Calculated properties

compound	system	method	length of the H–H bond in the adsorbed state [angstrom]
H2 adsorbed on Si-terminated IrSi(011) (axes b < a < c) precovered with 7.6 Si per nm²	1.57 nm² cell	rev-vdW-DF2	0.75